Calculated properties

| Crystal | Case | Theory | Remark | Result |
|---|---|---|---|---|
| rutile TiO₂ | (001) film, -3% epitaxial strain, P42/mnm structure | PBEsol | not checked against measurements | elastic strain energy relative to the stress-free state 66.5 meV per formula unit; average in-plane stress (tensile positive) -12.0 GPa |
| SrTiO₃ (perovskite, 4 f.u. cell, 1 Ba in place of Sr) | (001) film at -2% biaxial strain, space group Cmm2 | LDA | not checked against measurements; for one orientation of the dopants | elastic strain energy relative to the stress-free state 49.8 meV per formula unit; average in-plane stress (tensile positive) -6.9 GPa |
| Si-substituted anatase TiO₂ (1 Si on Ti sites per 8 formula units) | (001) film, -2% epitaxial strain, P4̄2m structure | PBEsol | not checked against measurements | elastic strain energy relative to the stress-free state 25.4 meV per formula unit; average in-plane stress (tensile positive) -6.2 GPa |
| KNbO₃ with the perovskite structure | (001) film at +1% biaxial strain, space group Amm2 | PBEsol | not checked against measurements | elastic strain energy relative to the stress-free state 2.8 meV per formula unit; average in-plane stress (tensile positive) 1.0 GPa |
| rutile TiO2 with 2 Sc for Ti and 1 O vacancy in 8 formula units | lowest arrangement found, (001) film at +2% biaxial strain, space group Imm2 | r2SCAN+rVV10 | not checked against measurements | elastic strain energy relative to the stress-free state 23.1 meV per formula unit; average in-plane stress (tensile positive) 5.4 GPa |
| BaSnO₃ with the perovskite structure | (110) film at 0% biaxial strain, space group Pm-3m | r2SCAN+rVV10 | not checked against measurements | elastic strain energy relative to the stress-free state 0.1 meV per formula unit; average in-plane stress (tensile positive) 0.0 GPa |
| rutile TiO₂ | C2 phase, epitaxially strained in the (100) plane to match WO₂ | r2SCAN+rVV10 | not checked against measurements; one mode may be slightly unstable | elastic strain energy relative to the stress-free state 193.0 meV per formula unit; average in-plane stress (tensile positive) -9.7 GPa; in-plane film strain due to the basal lattice mismatch (positive if tensile) 6.62 %; εin-plane imposed through lattice constant c (tensile strain positive) -6.06 % |
| rutile TiO2 | (110) film strained 50% of the way to the lattice of MoO2, space group Imma | PBEsol | not checked against measurements | elastic strain energy relative to the stress-free state 39.2 meV per formula unit; average in-plane stress (tensile positive) -3.1 GPa; in-plane film strain due to the basal lattice mismatch (positive if tensile) 2.75 %; εin-plane imposed through lattice constant c (tensile strain positive) -2.82 % |
| rutile-phase TiO₂ containing 2 Al in place of Ti and 1 vacant O site per 8 formula units | (001) epilayer, +1% biaxial strain, most stable atomic arrangement identified, sp. gr. Cm | r2SCAN+rVV10 | not checked against measurements | elastic strain energy relative to the stress-free state 6.1 meV per formula unit; average in-plane stress (tensile positive) 3.0 GPa |
| rocksalt-structured MgO | (111) film clamped to the lattice of TiN, space group Fm-3m | PBEsol | not checked against measurements; functionals give different space groups | elastic strain energy relative to the stress-free state 0.1 meV per formula unit; average in-plane stress (tensile positive) -0.7 GPa; applied biaxial strain (positive for tension) -0.16 % |
| rutile-phase TiO₂ containing 2 Sc in place of Ti and 1 vacant O site per 8 formula units | (101) epilayer commensurately strained on IrO₂, most stable atomic arrangement identified, sp. gr. P1 | LDA | not checked against measurements | elastic strain energy relative to the stress-free state 30.2 meV per formula unit; average in-plane stress (tensile positive) -6.9 GPa; in-plane film strain due to the basal lattice mismatch (positive if tensile) -3.40 %; εin-plane imposed through lattice constant c (tensile strain positive) 3.85 % |
| rutile-type TiO₂ with 1 Al and 1 Ta substituted on the Ti sublattice per 8-formula-unit cell | (001) epilayer, -2% biaxial strain, most stable atomic arrangement identified, sp. gr. Cm | LDA | not checked against measurements | elastic strain energy relative to the stress-free state 30.8 meV per formula unit; average in-plane stress (tensile positive) -8.5 GPa |
| rutile TiO₂ | (110) film clamped to the lattice of SnO2, space group Ima2 | r2SCAN+rVV10 | not checked against measurements | elastic strain energy relative to the stress-free state 282.3 meV per formula unit; average in-plane stress (tensile positive) 17.9 GPa; in-plane film strain due to the basal lattice mismatch (positive if tensile) 3.56 %; εin-plane imposed through lattice constant c (tensile strain positive) 8.48 % |
| Ruddlesden-Popper Sr2ZrO4 | (001) film at -2% biaxial strain, space group Pbca | r2SCAN+rVV10 | not checked against measurements | elastic strain energy relative to the stress-free state 15.5 meV per formula unit; average in-plane stress (tensile positive) -1.2 GPa |
| TiO₂ in the rutile structure with Zr occupying 1 of the Ti sites in 8 formula units | (110) film, 0% epitaxial strain, C2/m structure | r2SCAN+rVV10 | not checked against measurements; for one orientation of the dopants | elastic strain energy relative to the stress-free state 0.0 meV per formula unit; average in-plane stress (tensile positive) 0.0 GPa |
| SrTiO₃ (perovskite, 4 f.u. cell, 3 Ba in place of Sr) | lowest arrangement found, (110) film at +2% biaxial strain, space group Pm | PBEsol | not checked against measurements; for one orientation of the dopants | elastic strain energy relative to the stress-free state 38.8 meV per formula unit; average in-plane stress (tensile positive) 4.8 GPa |
| rutile TiO2 | (110) film clamped to the lattice of RhO2, space group Cmm2 | r2SCAN+rVV10 | not checked against measurements | elastic strain energy relative to the stress-free state 72.7 meV per formula unit; average in-plane stress (tensile positive) 3.5 GPa; in-plane film strain due to the basal lattice mismatch (positive if tensile) -2.44 %; εin-plane imposed through lattice constant c (tensile strain positive) 4.56 % |
| (La, Al) co-substituted perovskite SrTiO₃ (1 La on Sr sites and 1 Al on Ti sites per 4 formula units) | film orientation: (001), biaxial strain: +3%, space group: P1, configuration: lowest in energy found | LDA | not checked against measurements; for one orientation of the dopants | elastic strain energy relative to the stress-free state 112.0 meV per formula unit; average in-plane stress (tensile positive) 9.0 GPa |
| rutile-phase TiO₂ containing 2 Al in place of Ti and 1 vacant O site per 16 formula units | (101) epilayer commensurately strained on SnO₂, most stable atomic arrangement identified, sp. gr. P1 | r2SCAN+rVV10 | not checked against measurements; the rutile cell can't hold a distortion that may lower it; for one orientation of the dopants | elastic strain energy relative to the stress-free state 124.0 meV per formula unit; average in-plane stress (tensile positive) 11.8 GPa; in-plane film strain due to the basal lattice mismatch (positive if tensile) 3.92 %; εin-plane imposed through lattice constant c (tensile strain positive) 8.85 % |
| SrTiO₃ with the perovskite structure | (111) epitaxy on SrIrO₃, misfit fully accommodated elastically, film symmetry Cc | r2SCAN+rVV10 | not checked against measurements | elastic strain energy relative to the stress-free state 10.5 meV per formula unit; average in-plane stress (tensile positive) 3.1 GPa; applied biaxial strain (positive for tension) 0.94 % |
| RP Ba₃Zr₂O₇ | (001) film at -2% biaxial strain, space group Ccce | LDA | not checked against measurements | elastic strain energy relative to the stress-free state 120.7 meV per formula unit; average in-plane stress (tensile positive) -4.6 GPa |
| rutile TiO2 with 1 Ge for Ti in 8 formula units | (001) film at +2% biaxial strain, space group P1 | PBEsol | not checked against measurements | elastic strain energy relative to the stress-free state 24.2 meV per formula unit; average in-plane stress (tensile positive) 5.9 GPa |
| rutile TiO₂ | (110) film strained 50% of the way to the lattice of RuO2, space group Cmm2 | PBEsol | not checked against measurements | elastic strain energy relative to the stress-free state 23.3 meV per formula unit; average in-plane stress (tensile positive) 2.2 GPa; in-plane film strain due to the basal lattice mismatch (positive if tensile) -1.38 %; εin-plane imposed through lattice constant c (tensile strain positive) 2.63 % |
| RP Sr₄Ti₃O₁₀ | (001) film at +2% biaxial strain, space group Aea2 | r2SCAN+rVV10 | not checked against measurements | elastic strain energy relative to the stress-free state 148.3 meV per formula unit; average in-plane stress (tensile positive) 4.8 GPa |